Relaxed structures from a DFT study of S on Sb's site at the Sb core of the 90° Shockley partial in GaSb (F-43m)

They can include metastable forms and reference structures, such as a clean host or a free molecule. Learned potentials proposed many of the starting structures, and made any amorphous part.

The defect in the dipole's cell (Ga288SSb287, charge +1), relaxed in r2SCAN:
576
Lattice="21.2393 -21.3152 0.0118 23.7565 21.3152 -0.032 0 0 17.3492" pbc="T T T"
Sb 22.122 -18.208 0.012
Ga 24.598 -17.31 0.011
Sb 24.491 -14.653 0.008
Sb 16.974 -14.639 0.011
Ga 19.485 -13.751 0.013
Ga 26.958 -13.72 0.001
Sb 11.869 -11.096 0.015
Sb 19.443 -11.088 0.01
Sb 26.925 -11.078 0
Ga 21.954 -10.206 0.006
Sb 29.427 -7.561 -0.003
Sb 21.984 -7.546 0.007
Ga 24.492 -6.654 0.002
Ga 31.919 -6.702 0.017
Ga 9.305 -6.617 0.017
Ga 16.983 -6.648 -0.001
Sb 31.966 -4.051 0.017
Sb 9.214 -3.955 0.018
Sb 24.609 -3.992 0.001
Ga 4.151 -3.098 0.019
Ga 19.654 -3.11 0
Ga 27.116 -3.086 -0.01
Sb 20.009 -0.462 0.001
Ga 1.23 0.449 0.034
Sb 22.851 3.103 -0.002
Sb 38.351 3.059 0.006
Sb 15.516 3.231 -0.002
Ga 25.372 4.013 -0.002
Ga 40.847 4.016 -0.009
Ga 17.992 4.05 0.001
Sb 33.095 6.607 0.022
Sb 18.064 6.683 0.005
Sb 25.499 6.67 0.004
Ga 28.021 7.55 0.004
Ga 35.627 7.524 -0.007
Ga 20.545 7.56 0
Sb 20.579 10.206 0.001
Sb 28.063 10.212 0.005
Ga 15.63 11.043 0.015
Ga 30.579 11.103 0.013
Sb 23.029 13.763 -0.011
Sb 30.556 13.77 -0.003
Ga 18.055 14.571 -0.016
Ga 25.518 14.663 -0.009
Sb 25.412 17.317 -0.019
Ga 20.409 18.165 -0.025
Sb 3.773 -0.445 0.099
Ga 8.602 0.43 0.078
Ga 33.07 3.913 0.068
Sb 15.586 13.678 0.064
Ga 34.466 -3.263 0.191
Ga 14.948 0.671 0.341
Sb 34.986 -0.684 0.699
Ga 12.659 0.661 1.339
Sb 37.627 -0.66 1.919
Sb 13.228 -3.861 2.002
Sb 11.878 3.152 2.022
Sb 30.641 -11.098 2.143
Ga 13.175 -6.549 2.094
Ga 15.858 -3.048 2.141
Sb 31.1 -0.494 2.121
Ga 26.275 0.464 2.093
Ga 42.511 0.462 2.139
Ga 7.034 4.055 2.12
Ga 14.288 4.144 2.132
Ga 9.42 7.589 2.095
Sb 21.657 17.284 2.15
Ga 24.123 18.196 2.147
Sb 18.388 -18.2 2.178
Ga 20.878 -17.297 2.182
Sb 20.753 -14.644 2.176
Sb 28.193 -14.622 2.152
Ga 15.656 -13.795 2.179
Ga 23.247 -13.757 2.173
Sb 15.642 -11.107 2.171
Sb 23.202 -11.101 2.17
Ga 33.145 -10.289 2.158
Ga 10.621 -10.161 2.193
Ga 18.171 -10.209 2.18
Ga 25.693 -10.203 2.171
Sb 33.118 -7.663 2.164
Sb 10.634 -7.464 2.18
Sb 18.21 -7.536 2.186
Sb 25.715 -7.549 2.169
Ga 20.739 -6.66 2.177
Ga 28.207 -6.664 2.161
Sb 5.458 -3.964 2.195
Sb 20.864 -3.996 2.183
Sb 28.297 -4.004 2.162
Ga 38.008 -3.275 2.167
Ga 30.794 -3.152 2.186
Ga 23.39 -3.094 2.168
Ga 7.967 -3.018 2.23
Sb 16.412 -0.433 2.243
Sb 23.726 -0.443 2.151
Ga 18.903 0.443 2.202
Ga 5.086 0.459 2.25
Sb 4.598 3.101 2.168
Sb 19.146 3.099 2.172
Sb 26.634 3.11 2.152
Ga 36.933 3.858 2.167
Ga 21.64 3.997 2.169
Ga 29.204 3.969 2.161
Sb 29.295 6.643 2.162
Sb 36.882 6.568 2.156
Sb 21.761 6.653 2.166
Sb 14.352 6.754 2.167
Ga 31.84 7.507 2.206
Ga 16.846 7.557 2.174
Ga 24.253 7.566 2.167
Sb 16.861 10.189 2.188
Sb 24.303 10.224 2.165
Sb 31.866 10.202 2.179
Ga 19.333 11.089 2.171
Ga 26.805 11.122 2.165
Sb 19.291 13.732 2.169
Sb 26.79 13.782 2.161
Ga 21.761 14.634 2.16
Ga 29.298 14.688 2.167
Sb 23.775 20.852 2.158
Ga 35.592 -6.819 2.276
Sb 34.283 3.013 2.292
Sb 35.564 -4.188 2.377
Sb 7.677 -0.356 2.415
Ga 33.546 0.447 2.611
Sb 12.669 -0.381 3.87
Ga 12.082 -2.975 4.226
Sb 41.233 -0.477 4.248
Ga 38.657 0.446 4.202
Ga 29.869 0.451 4.243
Ga 10.675 4.105 4.221
Sb 10.658 6.734 4.249
Sb 22.13 -18.204 4.349
Sb 16.97 -14.653 4.341
Sb 24.484 -14.656 4.342
Ga 19.483 -13.763 4.342
Ga 26.962 -13.768 4.335
Sb 19.446 -11.101 4.34
Sb 26.912 -11.122 4.333
Ga 29.394 -10.251 4.315
Ga 14.387 -10.159 4.333
Ga 21.956 -10.216 4.339
Sb 21.989 -7.557 4.339
Sb 29.381 -7.617 4.327
Sb 14.408 -7.466 4.303
Ga 31.882 -6.849 4.331
Ga 24.491 -6.656 4.336
Sb 31.881 -4.232 4.328
Sb 24.608 -3.998 4.332
Ga 4.117 -3.112 4.35
Ga 19.619 -3.088 4.348
Ga 27.109 -3.096 4.331
Sb 27.377 -0.437 4.311
Ga 1.25 0.459 4.328
Sb 15.435 3.097 4.276
Sb 22.866 3.104 4.332
Sb 38.319 3.091 4.319
Sb 8.208 3.228 4.323
Ga 17.92 3.979 4.333
Ga 25.389 4.008 4.323
Ga 40.843 4.002 4.305
Sb 18.033 6.633 4.34
Sb 25.515 6.673 4.322
Ga 20.519 7.526 4.331
Ga 35.628 7.508 4.336
Ga 13.13 7.598 4.335
Ga 28.037 7.564 4.325
Sb 13.135 10.22 4.345
Sb 20.565 10.178 4.334
Sb 28.088 10.236 4.322
Ga 30.61 11.149 4.337
Sb 23.016 13.747 4.331
Sb 30.622 13.836 4.327
Ga 18.055 14.594 4.348
Ga 25.503 14.647 4.323
Sb 25.389 17.3 4.318
Ga 20.416 18.183 4.322
Ga 24.607 -17.305 4.35
Sb 11.87 -11.107 4.36
Ga 16.957 -6.61 4.353
Ga 9.39 -6.496 4.357
Sb 39.219 -4.076 4.364
Sb 17.045 -3.937 4.363
Sb 9.415 -3.787 4.359
Sb 3.758 -0.456 4.351
Sb 19.988 -0.441 4.423
Ga 15.154 0.425 4.391
Ga 22.537 0.452 4.359
Sb 30.429 3.067 4.36
Sb 33.089 6.596 4.408
Ga 15.641 11.029 4.376
Ga 23.04 11.097 4.353
Sb 15.607 13.655 4.41
Ga 34.29 -3.289 4.541
Ga 33.053 3.899 4.469
Ga 8.791 0.661 4.689
Sb 33.801 -0.695 5.065
Ga 11.073 0.649 5.694
Sb 31.15 -0.669 6.26
Sb 37.665 -0.505 6.434
Ga 42.493 0.456 6.419
Sb 11.821 3.138 6.37
Ga 9.429 7.573 6.438
Sb 18.361 -18.206 6.512
Ga 20.86 -17.309 6.516
Sb 20.741 -14.652 6.516
Sb 28.19 -14.615 6.52
Ga 23.238 -13.769 6.514
Ga 15.706 -13.744 6.51
Sb 15.673 -11.073 6.494
Sb 23.192 -11.112 6.511
Sb 30.634 -11.104 6.483
Ga 33.12 -10.253 6.518
Ga 10.606 -10.167 6.531
Ga 18.197 -10.198 6.508
Ga 25.683 -10.221 6.5
Sb 25.698 -7.57 6.505
Sb 33.109 -7.627 6.529
Sb 10.63 -7.472 6.524
Sb 18.231 -7.535 6.502
Ga 20.755 -6.658 6.506
Ga 28.19 -6.708 6.499
Ga 13.169 -6.554 6.494
Sb 28.252 -4.063 6.503
Sb 5.43 -4 6.508
Sb 20.879 -3.999 6.502
Sb 13.215 -3.863 6.483
Ga 30.742 -3.271 6.478
Ga 37.96 -3.17 6.509
Ga 23.405 -3.098 6.504
Ga 7.926 -3.048 6.505
Sb 23.752 -0.447 6.517
Ga 26.252 0.5 6.504
Sb 4.597 3.113 6.51
Sb 19.122 3.088 6.506
Sb 26.604 3.152 6.519
Ga 14.306 4.001 6.461
Ga 21.631 3.983 6.494
Ga 29.163 4.008 6.5
Ga 37.041 3.987 6.525
Ga 7.044 4.064 6.521
Sb 21.753 6.645 6.499
Sb 14.331 6.652 6.483
Sb 29.28 6.671 6.502
Sb 36.951 6.656 6.501
Ga 16.816 7.522 6.508
Ga 24.253 7.541 6.484
Ga 31.817 7.547 6.544
Sb 16.873 10.163 6.547
Sb 24.316 10.195 6.537
Sb 31.831 10.227 6.529
Ga 19.363 11.061 6.515
Ga 26.809 11.104 6.485
Sb 19.3 13.701 6.506
Sb 26.776 13.762 6.489
Ga 21.77 14.607 6.509
Ga 29.282 14.659 6.487
Sb 21.666 17.276 6.501
Ga 24.127 18.207 6.484
Sb 23.8 20.867 6.462
Ga 35.594 -6.803 6.58
Sb 35.566 -4.173 6.649
Ga 15.81 -3.008 6.555
Sb 7.336 -0.434 6.611
Ga 18.674 0.446 6.581
Ga 4.857 0.451 6.557
Sb 34.52 3.062 6.636
Sb 16.071 -0.348 6.738
Ga 35.237 0.489 6.945
Sb 11.07 -0.414 8.203
Ga 30.136 0.451 8.543
Sb 14.445 -7.517 8.639
Ga 11.711 -3.005 8.554
Sb 41.387 -0.47 8.624
Sb 27.549 -0.449 8.596
Ga 38.904 0.434 8.552
Sb 30.472 3.094 8.636
Ga 10.687 4.084 8.557
Sb 10.647 6.711 8.606
Ga 13.131 7.552 8.646
Sb 22.121 -18.209 8.686
Ga 24.597 -17.31 8.685
Sb 24.49 -14.654 8.682
Sb 16.975 -14.638 8.684
Ga 19.486 -13.751 8.687
Ga 26.957 -13.72 8.676
Sb 11.877 -11.097 8.695
Sb 19.445 -11.088 8.683
Sb 26.923 -11.078 8.673
Ga 14.404 -10.194 8.667
Ga 21.956 -10.207 8.68
Ga 29.415 -10.209 8.653
Sb 29.426 -7.563 8.669
Sb 21.985 -7.546 8.681
Ga 24.493 -6.656 8.677
Ga 31.917 -6.702 8.69
Ga 9.304 -6.62 8.693
Ga 16.985 -6.647 8.675
Sb 31.965 -4.051 8.69
Sb 39.206 -4.101 8.654
Sb 9.21 -3.958 8.693
Sb 17.105 -3.985 8.668
Sb 24.61 -3.994 8.677
Ga 4.149 -3.103 8.691
Ga 19.656 -3.108 8.676
Ga 27.119 -3.093 8.668
Sb 20.01 -0.458 8.677
Ga 1.229 0.448 8.708
Ga 22.521 0.457 8.661
Sb 8.27 3.103 8.659
Sb 22.851 3.111 8.671
Sb 38.351 3.062 8.679
Sb 15.517 3.231 8.674
Ga 33.074 3.91 8.745
Ga 17.995 4.049 8.675
Ga 25.36 4.041 8.697
Ga 40.848 4.017 8.664
Sb 33.098 6.604 8.698
Sb 18.059 6.682 8.679
Sb 25.493 6.724 8.68
Ga 28.03 7.543 8.676
Ga 35.629 7.523 8.669
Ga 20.538 7.554 8.664
Sb 13.127 10.18 8.655
Sb 20.603 10.195 8.716
Sb 28.007 10.202 8.683
Ga 15.609 11.046 8.697
Ga 30.549 11.105 8.711
Sb 15.58 13.681 8.742
Sb 23.045 13.735 8.704
Sb 30.549 13.768 8.669
Ga 18.048 14.576 8.66
Ga 25.517 14.67 8.653
Sb 25.408 17.321 8.654
Ga 20.401 18.18 8.655
Sb 3.771 -0.449 8.773
Ga 8.598 0.423 8.755
Ga 23.108 11.067 8.756
Ga 34.465 -3.262 8.863
Ga 14.948 0.671 9.015
Sb 34.985 -0.683 9.37
Ga 12.659 0.659 10.013
Sb 37.624 -0.656 10.593
Sb 13.231 -3.859 10.676
Sb 11.879 3.151 10.696
Sb 28.191 -14.624 10.827
Ga 23.247 -13.757 10.847
Sb 15.65 -11.107 10.846
Sb 23.203 -11.101 10.845
Sb 30.63 -11.099 10.818
Ga 33.13 -10.288 10.833
Ga 25.693 -10.204 10.845
Sb 33.112 -7.663 10.839
Sb 25.716 -7.552 10.844
Ga 28.208 -6.671 10.836
Ga 13.177 -6.548 10.768
Sb 28.301 -4.013 10.837
Ga 38.001 -3.27 10.842
Ga 23.392 -3.095 10.842
Ga 15.863 -3.043 10.816
Sb 31.104 -0.497 10.796
Sb 23.727 -0.443 10.825
Ga 26.275 0.464 10.767
Ga 42.511 0.47 10.814
Sb 4.596 3.099 10.843
Sb 19.163 3.121 10.847
Sb 26.637 3.116 10.827
Ga 36.936 3.859 10.841
Ga 21.666 4.023 10.844
Ga 29.21 3.967 10.835
Ga 7.032 4.053 10.794
Ga 14.288 4.144 10.806
Sb 29.297 6.642 10.837
Sb 36.885 6.568 10.83
Sb 21.77 6.706 10.841
Sb 14.349 6.754 10.842
Ga 9.417 7.588 10.77
Ga 16.842 7.557 10.849
Ga 24.259 7.67 10.842
S 24.293 10.226 10.84
Ga 19.314 11.093 10.846
Ga 26.701 11.09 10.839
Sb 19.286 13.736 10.844
Sb 26.74 13.761 10.835
Ga 21.754 14.646 10.835
Ga 29.281 14.651 10.842
Sb 21.653 17.293 10.824
Ga 24.121 18.198 10.822
Sb 23.774 20.854 10.833
Sb 18.389 -18.194 10.853
Ga 20.88 -17.295 10.856
Sb 20.754 -14.643 10.851
Ga 15.659 -13.796 10.854
Ga 10.621 -10.16 10.868
Ga 18.177 -10.209 10.855
Sb 10.635 -7.464 10.854
Sb 18.212 -7.536 10.861
Ga 20.741 -6.659 10.852
Sb 5.438 -3.99 10.87
Sb 20.865 -3.995 10.858
Ga 30.796 -3.155 10.861
Ga 7.953 -3.037 10.905
Sb 16.418 -0.425 10.917
Ga 5.081 0.456 10.924
Ga 18.912 0.458 10.877
Ga 31.844 7.503 10.881
Sb 16.848 10.189 10.863
Sb 31.861 10.198 10.853
Ga 35.584 -6.815 10.951
Sb 34.288 3.01 10.967
Sb 35.559 -4.185 11.052
Sb 7.667 -0.37 11.089
Ga 33.549 0.445 11.286
Sb 12.67 -0.382 12.544
Ga 12.081 -2.976 12.899
Sb 41.229 -0.467 12.92
Ga 29.871 0.449 12.915
Ga 38.653 0.45 12.876
Sb 15.437 3.097 12.949
Ga 10.673 4.104 12.895
Sb 10.655 6.733 12.924
Ga 23.095 11.053 12.92
Sb 22.13 -18.205 13.024
Ga 24.606 -17.306 13.025
Sb 16.972 -14.653 13.017
Sb 24.483 -14.657 13.017
Ga 19.484 -13.763 13.018
Ga 26.961 -13.768 13.01
Sb 11.877 -11.108 13.028
Sb 19.448 -11.102 13.016
Sb 26.909 -11.122 13.01
Ga 29.391 -10.252 12.994
Ga 14.393 -10.159 13.004
Ga 21.958 -10.217 13.014
Sb 21.99 -7.557 13.013
Sb 29.38 -7.619 13.004
Sb 14.411 -7.465 12.977
Ga 31.88 -6.85 13.008
Ga 24.492 -6.658 13.01
Ga 16.959 -6.608 13.027
Ga 9.389 -6.499 13.03
Sb 31.88 -4.233 13.005
Sb 39.216 -4.071 13.036
Sb 24.609 -4 13.006
Sb 17.047 -3.935 13.037
Sb 9.41 -3.79 13.032
Ga 4.116 -3.117 13.028
Ga 19.621 -3.085 13.022
Ga 27.111 -3.103 13.002
Sb 3.756 -0.459 13.026
Sb 27.382 -0.446 12.977
Ga 1.249 0.458 13.004
Ga 22.538 0.454 13.031
Sb 22.866 3.111 13.009
Sb 30.434 3.065 13.033
Sb 38.32 3.094 12.994
Sb 8.207 3.222 12.995
Ga 17.922 3.978 13.009
Ga 25.377 4.037 12.974
Ga 40.844 4.003 12.982
Sb 18.028 6.632 13.015
Sb 25.508 6.727 12.995
Ga 20.512 7.521 13.016
Ga 35.63 7.507 13.01
Ga 13.126 7.597 13.01
Ga 28.046 7.558 13.003
Sb 13.121 10.22 13.016
Sb 20.591 10.169 12.968
Sb 28.033 10.225 12.993
Ga 15.62 11.032 13.043
Ga 30.581 11.151 12.988
Sb 23.033 13.72 12.965
Sb 30.614 13.833 13.004
Ga 18.047 14.598 13.021
Ga 25.503 14.655 13.011
Sb 25.385 17.304 12.994
Ga 20.408 18.197 12.99
Sb 19.989 -0.437 13.097
Ga 15.155 0.425 13.065
Ga 33.058 3.897 13.142
Sb 33.092 6.593 13.082
Sb 15.6 13.657 13.082
Ga 34.289 -3.289 13.218
Ga 8.789 0.654 13.361
Sb 33.801 -0.694 13.742
Ga 11.072 0.647 14.366
Sb 31.149 -0.668 14.936
Sb 11.82 3.137 15.043
Sb 37.665 -0.506 15.108
Ga 42.493 0.456 15.094
Ga 14.306 4.001 15.135
Ga 9.429 7.573 15.114
Sb 24.316 10.195 15.136
Sb 21.666 17.275 15.149
Sb 23.799 20.867 15.138
Sb 18.361 -18.206 15.188
Ga 20.86 -17.309 15.191
Sb 20.741 -14.653 15.191
Sb 28.19 -14.616 15.194
Ga 23.238 -13.769 15.189
Ga 15.706 -13.744 15.185
Sb 15.673 -11.073 15.168
Sb 23.192 -11.112 15.187
Sb 30.634 -11.104 15.161
Ga 33.12 -10.253 15.196
Ga 10.606 -10.167 15.189
Ga 18.196 -10.198 15.182
Ga 25.683 -10.221 15.177
Sb 25.698 -7.57 15.181
Sb 33.108 -7.627 15.205
Sb 10.63 -7.472 15.196
Sb 18.23 -7.535 15.177
Ga 20.755 -6.658 15.179
Ga 28.19 -6.708 15.176
Ga 13.169 -6.554 15.166
Sb 28.252 -4.063 15.178
Sb 5.43 -4 15.185
Sb 20.879 -3.999 15.175
Sb 13.215 -3.863 15.156
Ga 30.742 -3.27 15.154
Ga 37.96 -3.17 15.184
Ga 23.405 -3.098 15.175
Ga 7.926 -3.048 15.182
Ga 15.811 -3.007 15.229
Sb 23.752 -0.447 15.188
Ga 4.857 0.452 15.232
Ga 26.253 0.5 15.158
Sb 4.597 3.113 15.184
Sb 19.122 3.088 15.182
Sb 26.605 3.152 15.163
Ga 21.631 3.983 15.176
Ga 29.163 4.008 15.168
Ga 37.041 3.987 15.202
Ga 7.045 4.064 15.193
Sb 21.753 6.645 15.179
Sb 14.331 6.651 15.156
Sb 29.28 6.671 15.183
Sb 36.951 6.656 15.177
Ga 16.816 7.522 15.185
Ga 24.253 7.541 15.185
Ga 31.817 7.548 15.214
Sb 16.872 10.163 15.192
Sb 31.832 10.228 15.176
Ga 19.363 11.061 15.164
Ga 26.81 11.103 15.184
Sb 19.3 13.701 15.168
Sb 26.776 13.762 15.17
Ga 21.77 14.606 15.158
Ga 29.282 14.658 15.169
Ga 24.127 18.207 15.165
Ga 35.594 -6.803 15.256
Sb 35.566 -4.173 15.324
Sb 7.336 -0.435 15.288
Ga 18.674 0.446 15.257
Sb 34.52 3.062 15.313
Sb 16.071 -0.348 15.413
Ga 35.237 0.489 15.623
Sb 11.072 -0.412 16.876
Ga 11.713 -3.004 17.227
Ga 38.907 0.43 17.227
Ga 30.133 0.454 17.217
Ga 10.689 4.086 17.231
Ga 14.398 -10.194 17.339
Ga 29.417 -10.207 17.331
Sb 14.443 -7.517 17.313
Sb 39.21 -4.106 17.326
Sb 17.104 -3.987 17.343
Sb 41.39 -0.48 17.296
Sb 27.544 -0.44 17.263
Ga 22.521 0.455 17.333
Sb 8.271 3.107 17.332
Sb 30.467 3.096 17.309
Sb 10.65 6.713 17.28
Ga 13.134 7.553 17.321
Sb 13.142 10.18 17.325
Ga 23.055 11.114 17.323
